First-principles data

Sr2InGaO5 (Pnma)
functional: r2SCAN
magnetic moment: 0.0 μB per atom

Y3Zr2N4 (P-3m1, no. 164)
functional: r²SCAN+rVV10
ΔHf: -1.8 eV per atom

Fe5Co3Ni2 (R-3m, no. 166), u: 6.2, double counting: fixed, bands: pbesol, kelvin: 600
functional: PBEsol+DMFT at 600 K with U = 6.2 eV and a fixed double counting, paramagnetic
paramagnetic DMFT band gap: 0.0 eV
largest long-time local moment (z component, paramagnetic DMFT): 2.45 Bohr magnetons
largest instantaneous local magnetic moment along one axis from DMFT: 2.70 Bohr magnetons

Mn10C2N3 (I4_1md, no. 109)
functional: r²SCAN+rVV10
density: 6.26 g cm⁻³
E_coh: 4.59 eV per atom
Fermi-level density of states: 0.453 per eV per atom

La2FeTe4 (I-4m2)
functional: r²SCAN+rVV10
maximum magnetic moment on an individual atom: 3.32 Bohr magnetons
μ_0M_s: 0.00 T
abs((N_↑ − N_↓)/(N_↑ + N_↓)) at EF: 0.00 %
energy change from FM to the most stable non-FM ordering: -43 meV per magnetic atom

Mg2ZnO3 (P-3m1, no. 164)
functional: HSE06
theoretical Eg^dir: 5.08 eV

Na2CdZnBr4 (I-42m, no. 121), (103)-oriented surface
functional: r2SCAN
specific surface energy: 0.0 J m-2

Sb (elemental antimony) (Imma, no. 74), (011)-oriented surface
functional: r²SCAN+D4
specific surface energy: 0.3 J m-2

Be2Al6O11 (P-1, no. 2)
functional: r2SCAN
bulk modulus B0: 228 GPa

AsTeCl (P3c1, no. 158)
functional: r²SCAN+rVV10
density: 4.68 g cm⁻³
signed distance to the hull of all other phases (positive above): 21 meV per atom
E_coh: 2.68 eV per atom

Sc2IrO5 (Cc, no. 9)
functional: HSE06
V/N: 11 Å^3/atom

V2Cr2C3 (R-3m, no. 166)
functional: r2SCAN
maximum magnetic moment on an individual atom: 1.42 Bohr magnetons
μ_0M_s: 0.00 T
abs((N_↑ − N_↓)/(N_↑ + N_↓)) at EF: 0.00 %
energy change from FM to the most stable non-FM ordering: -94 meV per magnetic atom

LiBeAs (P4/nmm)
functional: r2SCAN
shear modulus μ: 38 GPa
Young's modulus: 92 GPa

Ba2CuInS4 (P2_1, no. 4)
functional: r2SCAN
V/N: 28 Å^3/atom

Tl2Ti2O7 (Fd-3m)
functional: r²SCAN+U+rVV10
ΔHf: -2.1 eV per atom

ordered Co5Ge1.5Si1.5 (P-62m, no. 189)
functional: r2SCAN
ΔHf: -0.1 eV per atom

ZnNiZrO5 (P2_12_12_1, no. 19)
functional: r²SCAN+U
maximum magnetic moment on an individual atom: 1.09 Bohr magnetons
μ_0M_s: 0.14 T
energy change from FM to the most stable non-FM ordering: 1 meV per magnetic atom

PbGe2O6 (P-31m)
functional: r2SCAN
signed distance to the hull of all other phases (positive above): 5 meV per atom

Li10Rh2H7 (Pmm2, no. 25)
functional: r2SCAN
ΔHf: -0.3 eV per atom

Cu2Ga5O2N (Cc, no. 9)
functional: r2SCAN
V/N: 14 Å^3/atom

Ti3Nb2Sb (P-1, no. 2)
functional: r2SCAN
remark: the magnetic order is undecided
maximum magnetic moment on an individual atom: 0.33 Bohr magnetons
μ_0M_s: 0.09 T
abs((N_↑ − N_↓)/(N_↑ + N_↓)) at EF: 7 %
energy change from FM to the most stable non-FM ordering: 2 meV per magnetic atom

BaInNb2N5 (P212121)
functional: r2SCAN
ΔHf: -0.9 eV per atom

Cu2CdGeTeSe3 (Cm, no. 8)
functional: r²SCAN+rVV10
V/N: 24 Å^3/atom

Li5N (Pmma, no. 51)
functional: r2SCAN
magnetic moment: 0.0 μB per atom

ZrO2 (zirconium(IV) oxide) (I4/m, no. 87)
functional: HSE06
theoretical energy band gap: 5.8 eV
experiment: ZrO2 (phase not stated): band gap = 5.8 eV

Ag2Zn2O3(O2) (C2, no. 5)
functional: r²SCAN+rVV10
V/N: 13 Å^3/atom

LaMn6Te8 (Fm-3m, no. 225)
functional: r2SCAN
ΔHf: -0.6 eV per atom

InNbO3 (P2_1/c, no. 14)
functional: r2SCAN
V/N: 15 Å^3/atom

NbMoO3BrF4 (P-1, no. 2)
functional: rev-vdW-DF2
ΔHf: -2.4 eV per atom

alpha-LiAlH4 (P21/c)
functional: r2SCAN
H2 removal energy averaged over the entire H2 content: 0.49 eV per molecule
total mass fraction releasable as H2: 10.62 %

FeRuPt2 (I4/mmm, no. 139)
functional: r2SCAN
maximum magnetic moment on an individual atom: 3.37 Bohr magnetons
μ_0M_s: 0.86 T
abs((N_↑ − N_↓)/(N_↑ + N_↓)) at EF: 24 %
energy change from FM to the most stable non-FM ordering: 14.2 meV per magnetic atom

MgNiO2 (R-3m, no. 166)
functional: r²SCAN+U
density: 5.18 g cm⁻³
signed distance to the hull of all other phases (positive above): 10 meV per atom